Computed values

When the reaction SiClI3* → SiI3* + Cl* on Si-terminated tetragonal MoSi2(112) is calculated with rev-vdW-DF2 (remark: this method missed its lab check; the barrier may be far too high, as the path may not begin at the reactant's lowest pose; DFT didn't follow the whole path; an earlier saddle may be higher), the TS energy vs. gas-phase reactant is -1.13 eV. When the reaction Si2H6* → 2 SiH3* on Si-terminated C54-TiSi2(111) precovered with 4.4 CH3CH(CH3)O per nm² (periodic surface cell of 1.36 square nanometres) is calculated with optB88-vdW//rev-vdW-DF2 (remark: the same calculation in rev-vdW-DF2 missed its lab check on clean surfaces' barriers; the layer has a lower arrangement that the search missed; the surface itself rearranges; counts from the reactant's rearranged layer; the top may be too high, as its layer is in a higher form than the reactant's; the search may have missed a lower arrangement of the layer; only an estimate, as no saddle converged), the TS energy vs. gas-phase reactant is 1.30 eV. We ran RPBE//rev-vdW-DF2 on the reaction Co(iPr-amd)2* → Co(CH3CH(CH2)NC(CH3)NCH(CH3)CH3)(iPr-amd)* + H* on Co/Si-terminated CoSi(100) (iPr-amd: N,N'-diisopropylacetamidinate) (remark: may be bound too weakly, as this method favours another spin; the barrier may be too low, as DFT didn't follow the whole path) and found that its TS energy vs. gas-phase reactant is 0.37 eV. We ran RPBE//rev-vdW-DF2 on the decomposition of surface-bound MoO$_2$Cl$_2$ to surface-bound MoOCl$_2$ and O on Mo(110) with 5.3 coadsorbed Cl atoms per nm² (periodic surface cell of 1.12 square nanometres) (remark: the layer rearranges into a higher form than its reference, and a lower one may exist) and found that its TS energy vs. gas-phase reactant is -1.25 eV and its change in apparent activation energy relative to the clean surface, both measured from the gas phase is 1.56 eV. We ran r²SCAN+rVV10//rev-vdW-DF2 on the reaction Al(acac)(CH3)2* → Al(CH3)2* + acac* on Ru(0001) (acac: acetylacetonate) (remark: the same calculation in rev-vdW-DF2 missed its lab check; only an estimate, as no saddle converged; further bonds break past the saddle) and found that its TS energy vs. gas-phase reactant is -1.58 eV. When the reaction Rh(CH2CHCH2)3* → Rh(CH2CHCH2)2* + CH2CHCH2* on Rh(111) precovered with 3.8 NH per nm² (1.57 nm² cell) is calculated with r²SCAN+rVV10//rev-vdW-DF2 (remark: the same calculation in rev-vdW-DF2 missed its lab check on clean surfaces' barriers; any barrier to entering the layer is left out; only an estimate, as no saddle converged; the slab's lower magnetic state isn't used), the TS energy vs. gas-phase reactant is -0.87 eV. When the reaction iPr-dad* → CH3CH(CH3)NCHCHNC(CH3)CH3* + H* on Ni/Si-terminated NiSi(111) (iPr-dad: 1,4-diisopropyl-1,4-diazabutadiene) is calculated with r²SCAN+rVV10//rev-vdW-DF2 (remark: the same calculation in rev-vdW-DF2 missed its lab check), the TS energy vs. gas-phase reactant is -2.51 eV. We ran optB88-vdW//rev-vdW-DF2 on the surface reaction SiI$_3$N(C(CH$_3$)(NCH$_3$))(CH$_3$)(ads) → SiI$_2$N(C(CH$_3$)(NCH$_3$))(CH$_3$)(ads) + I(ads) on IrSi(011) with Si termination (lattice parameters b < a < c) (remark: the same calculation in rev-vdW-DF2 missed its lab check) and found that its TS energy vs. gas-phase reactant is -1.57 eV. We ran RPBE//rev-vdW-DF2 on I atom transfer from adsorbed SiBrI$_3$ to the Si-terminated NbSi$_2$(10-12) surface, leaving SiBrI$_2$* (remark: it probably has a faster way to split) and found that its TS energy vs. gas-phase reactant is 0.34 eV. We ran rev-vdW-DF2 on the reaction CO2* → CO* + O* on Al/Ni-terminated NiAl(110) precovered with 4.3 CO per nm² (periodic surface cell of 0.94 square nanometres) (remark: this method missed its lab check on clean surfaces' barriers; any barrier to entering the layer is left out; the saddle is mainly another motion than the bond's breaking) and found that its TS energy vs. gas-phase reactant is -0.25 eV. When the reaction Ir(EtCp)(chd)* → Ir(cyclo[CH2CHCHCHCHCH])(EtCp)* + H* on Ir(111) precovered with 7.4 O per nm² (1.61 nm² cell, chd: 1,3-cyclohexadiene) is calculated with r²SCAN+rVV10//rev-vdW-DF2 (remark: the same calculation in rev-vdW-DF2 missed its lab check on clean surfaces' barriers; any barrier to entering the layer is left out), the TS energy vs. gas-phase reactant is -1.02 eV. When dissociation of adsorbed AlH$_2$I into adsorbed AlH$_2$ and an adsorbed I atom on Al-terminated γ-TiAl(110) is calculated with r²SCAN+rVV10//rev-vdW-DF2 (remark: the same calculation in rev-vdW-DF2 missed its lab check; the slab's lower magnetic state isn't used), the TS energy vs. gas-phase reactant is -2.05 eV. We ran RPBE//rev-vdW-DF2 on SiH$_3$CH$_3$(ads) → CH$_3$(ads) + SiH$_3$(ads) on CoSi$_2$(111) with Si termination and found that its TS energy vs. gas-phase reactant is 2.10 eV. We ran rev-vdW-DF2 on the reaction Cu(hfac)(vtms)* → Cu(hfac)* + vtms* on Al-terminated θ-CuAl2(001) precovered with 15.9 Al per nm² (1.83 nm² cell, hfac: hexafluoroacetylacetonate, vtms: vinyltrimethylsilane, SiC5H12) (remark: this method missed its lab check on clean surfaces' barriers; the surface itself rearranges; only an estimate, as no saddle converged; further bonds break past the saddle) and found that its TS energy vs. gas-phase reactant is -2.59 eV.